Calculations on In2Ag4YCe [P4/mmm] with PET-OMat-S (machine-learned potential) yield an energy of mixing from CeAg2In and YAg2In in the Fm-3m structure of 1.943 meV/atom.